Q: What does SevenNet-0+D3(BJ) (machine-learned potential) give for Y2OTe2 [P-6m2] (-2% uniaxial strain along [0001])?
A: The mean atomic volume is 26.7 Å3/atom.